| crystal | case | theory | hydrogen-bond number N$_{HB}$ (donor: outer waters, acceptor: solute) |
|---|---|---|---|
| aqueous [MoO2(C4H4O5)(OH)(H2O)]⁻ | octahedral, singlet, ligand bound by 1 alcohol O and 1 carboxyl O, protonated at carboxyl O; ligand, in any protonation state: L-malate | B3LYP-D4/C-PCM with 12 explicit outer waters | 7 |